crystal & space group & system & functional & remark & result \\
\hline
ZrO$_2$ (zirconium oxide) & #29 & polar orthorhombic phase (b < c < a), resolved shear on (001) in [010], other stresses zero & PBEsol & - & shear component of the Cauchy stress at an imposed shear strain of 1.4% 1.15 GPa; shear component of the Cauchy stress at an imposed shear strain of 3.5% 2.84 GPa; shear component of the Cauchy stress at an imposed shear strain of 5.2% 4.22 GPa; shear component of the Cauchy stress at an imposed shear strain of 6.1% 4.89 GPa; shear component of the Cauchy stress at an imposed shear strain of 7% 5.55 GPa; shear component of the Cauchy stress at an imposed shear strain of 8.8% 6.73 GPa \\
GaN (gallium nitride) & #186 & ordered alloy with Sc on 1 of 4 Ga sites, B4 (wurtzite) lattice, electrically neutral P3m1 cell of Ga$_3$ScN$_4$, layered ordering with all-Sc (0001) planes, [-12-10] shear deformation on (10-10), all other stresses held at zero & PBEsol & a metastable form, as the cell has a lower one with no load & shear component of the Cauchy stress at an imposed shear strain of 1.4% 1.26 GPa; shear component of the Cauchy stress at an imposed shear strain of 3.5% 3.12 GPa; shear component of the Cauchy stress at an imposed shear strain of 7% 6.02 GPa; shear component of the Cauchy stress at an imposed shear strain of 10.5% 8.55 GPa; shear component of the Cauchy stress at an imposed shear strain of 14% 10.6 GPa; shear component of the Cauchy stress at an imposed shear strain of 17.5% 12.0 GPa \\
TiB$_2$ (titanium boride) & #191 & AlB$_2$-type phase, under pure shear stress on (0001) along [2-1-10] & PBEsol & - & shear component of the Cauchy stress at an imposed shear strain of 1.4% 3.86 GPa; shear component of the Cauchy stress at an imposed shear strain of 3.5% 9.60 GPa; shear component of the Cauchy stress at an imposed shear strain of 7% 18.7 GPa; shear component of the Cauchy stress at an imposed shear strain of 10.5% 27.1 GPa; shear component of the Cauchy stress at an imposed shear strain of 14% 34.2 GPa; shear component of the Cauchy stress at an imposed shear strain of 17.5% 40.0 GPa \\
NbN (niobium nitride) & #225 & (110)[1-10] shear test under a steady hydrostatic tensile preload of 2 GPa, otherwise free to deform, stress and strain zeroed after preloading & RPBE & in r2SCAN the structure is unstable, or nearly so, even before it's strained & shear component of the Cauchy stress at an imposed shear strain of 21% 20.3 GPa; shear component of the Cauchy stress at an imposed shear strain of 24.5% 18.7 GPa \\
Sn & #141 & β-tin type, [001] shear on (110), remaining stresses relaxed to zero & PBEsol & past the first instability in r2SCAN & shear component of the Cauchy stress at an imposed shear strain of 8.8% 1.70 GPa; shear component of the Cauchy stress at an imposed shear strain of 10.5% 1.82 GPa; shear component of the Cauchy stress at an imposed shear strain of 11.3% 1.84 GPa; shear component of the Cauchy stress at an imposed shear strain of 12.2% 1.82 GPa; shear component of the Cauchy stress at an imposed shear strain of 14% 1.72 GPa; shear component of the Cauchy stress at an imposed shear strain of 17.5% 1.23 GPa \\
HfSi$_2$ (hafnium silicide) & #63 & C49 phase (c < a < b setting), (010)[001] shear, remaining stress components relaxed to zero & RPBE & - & shear component of the Cauchy stress at an imposed shear strain of 19.2% 13.4 GPa; shear component of the Cauchy stress at an imposed shear strain of 21% 12.6 GPa \\
RuSi (ruthenium silicide) & #221 & shear plane (110), shear direction [1-11], remaining stresses zero & r2SCAN & - & shear component of the Cauchy stress at an imposed shear strain of 1.4% 1.79 GPa; shear component of the Cauchy stress at an imposed shear strain of 3.5% 4.68 GPa; shear component of the Cauchy stress at an imposed shear strain of 7% 9.69 GPa; shear component of the Cauchy stress at an imposed shear strain of 10.5% 14.1 GPa \\
CoSi2 & Fm-3m & fluorite-type structure, in shear on (111) along [1-10], other stresses relaxed & PBEsol & past the first instability in r2SCAN & shear component of the Cauchy stress at an imposed shear strain of 33.7% 17.7 GPa; shear component of the Cauchy stress at an imposed shear strain of 35% 17.6 GPa; shear component of the Cauchy stress at an imposed shear strain of 35.9% 17.1 GPa; shear component of the Cauchy stress at an imposed shear strain of 36.8% 16.3 GPa; shear component of the Cauchy stress at an imposed shear strain of 38.5% 15.3 GPa \\
intermetallic TaAl$_3$ & #139 & D0₂₂, shear (110)/[1-11], all other stress components relaxed & RPBE & - & shear component of the Cauchy stress at an imposed shear strain of 1.4% 1.27 GPa; shear component of the Cauchy stress at an imposed shear strain of 3.5% 3.15 GPa; shear component of the Cauchy stress at an imposed shear strain of 7% 6.13 GPa; shear component of the Cauchy stress at an imposed shear strain of 10.5% 8.72 GPa; shear component of the Cauchy stress at an imposed shear strain of 14% 10.6 GPa; shear component of the Cauchy stress at an imposed shear strain of 17.5% 12.0 GPa \\
AlAs (aluminum arsenide) & #216 & shear plane (001), shear direction [110], remaining stresses zero & PBEsol & - & shear component of the Cauchy stress at an imposed shear strain of 1.4% 0.73 GPa; shear component of the Cauchy stress at an imposed shear strain of 3.5% 1.80 GPa; shear component of the Cauchy stress at an imposed shear strain of 7% 3.57 GPa; shear component of the Cauchy stress at an imposed shear strain of 10.5% 5.24 GPa; shear component of the Cauchy stress at an imposed shear strain of 14% 6.81 GPa; shear component of the Cauchy stress at an imposed shear strain of 17.5% 8.19 GPa \\
TaSi$_2$ (tantalum silicide) & #180 & C40 structure, (0001)[01-10] shear, all other stress components relaxed & RPBE & - & shear component of the Cauchy stress at an imposed shear strain of 1.4% 1.86 GPa; shear component of the Cauchy stress at an imposed shear strain of 3.5% 4.62 GPa; shear component of the Cauchy stress at an imposed shear strain of 7% 9.05 GPa; shear component of the Cauchy stress at an imposed shear strain of 10.5% 13.1 GPa; shear component of the Cauchy stress at an imposed shear strain of 14% 16.4 GPa; shear component of the Cauchy stress at an imposed shear strain of 17.5% 18.7 GPa \\
InSb (indium antimonide) & #216 & shear plane (111), shear direction [1-10], remaining stresses zero & RPBE & - & shear component of the Cauchy stress at an imposed shear strain of 1.4% 0.22 GPa; shear component of the Cauchy stress at an imposed shear strain of 3.5% 0.53 GPa; shear component of the Cauchy stress at an imposed shear strain of 7% 1.05 GPa; shear component of the Cauchy stress at an imposed shear strain of 10.5% 1.52 GPa; shear component of the Cauchy stress at an imposed shear strain of 14% 1.93 GPa; shear component of the Cauchy stress at an imposed shear strain of 17.5% 2.27 GPa \\